Simulation summary

Crystal	Symmetry	System	Theory	Remark	Result
ordered AlP0.5Sb0.5	R3m	-	LAK	-	volume 25 Å³/atom
AgGaOS	Pmm2	-2.4% biaxial strain in the (010) plane	DFT (PBEsol)	-	lattice constant a 3.191 Å; lattice constant b 3.727 Å; lattice constant c 5.542 Å; density 5.684 g/cm³; mean distance to the nearest neighbour 2.082 Å; shortest distance from S to its first shell of neighbours 2.270 Å
Al2B4N5P	Cm	at 0.5 GPa	DFT-LDA	-	density of states within about 0.4 eV of the Fermi level 0.088 states/eV per atom
CaH2	P4_2/mnm	-	PET-MAD-S 1.6 (machine-learned potential)	-	bulk modulus 35 GPa
Na2Ca6BiSbO12	R-3	-	PBE+D3	-	mean electron mass 0.57 m_e
Mn2AsBr	P3m1	at 4 GPa	DFT (r2SCAN)	-	density of states at the Fermi level 0.375 states/eV per atom; mean Fermi velocity 2.609 10⁵ m/s; largest spin moment on one atom 3.636 μB
ScGe2SbS5	-	2D form, +2% biaxial strain in its plane	RPBE	doubtful	ionization energy 6.4 eV
AgLaNb2O7	I-4m2	-	DFT (PBEsol)	-	density 5.695 g/cm³; mean distance to the nearest neighbour 2.027 Å; lattice constant a 3.878 Å; lattice constant c 21.11 Å; mean distance from the Ag site to its 4 nearest neighbours 2.309 Å
Nb2AsP	Pc	-1% uniaxial strain along [100]	DFT (PBEsol)	-	volume 16 Å³/atom
CoAg	P-6m2	-3.6% uniaxial strain along [1-100], other dimensions held	DFT (PBEsol)	-	density of states within about 0.2 eV of the Fermi level 1.149 states/eV per atom; mean Fermi velocity 2.983 10⁵ m/s; spin polarisation near the Fermi level -74.94 %; largest spin moment on one atom 1.729 μB; uniaxial stress, positive in tension -10.06 GPa
YCd3	Fm-3m	at 4 GPa	DFT (r2SCAN)	-	lowest optical phonon at the zone centre (negative if imaginary) 109.8 cm⁻¹
Sc5GaN6	C2/m	+3% shear strain between [001] and [010]	DFT (PBE)	-	energy relative to the unstrained cell 3.434 meV/atom; shear stress 3.257 GPa